[HSE06] Na2LiMnH6 (P-3m1): largest atomic spin magnetic moment = 1.698 μ_B